Calculated properties

Q: What does a mean-field microkinetic model on RPBE//rev-vdW-DF2 (worse than guessing on published processes) give for thermal ALD of ZrSi2 on Si-terminated ZrSi2(021) (axes c < a < b) from Zr(CH3O)(MeCp)2(CH3), then SiH4, then H2 (doses: 10 Pa for 2 s then 100 Pa for 10 s then 100 Pa for 10 s, with 5 s purges) (remark: this model missed its lab check; the model has no sink for the precursor's carbon, so any that stays limits growth; saturation is unsure, as dense layers rebuild the surface; no growth of ZrSi2, with solid SiC favoured; that may be false, as this functional puts deposition too far uphill)?
A: The net Si growth per cycle (300 °C) is 0.0059 atoms/nm² and the net Zr growth per cycle (300 °C) is 0.00 atoms/nm².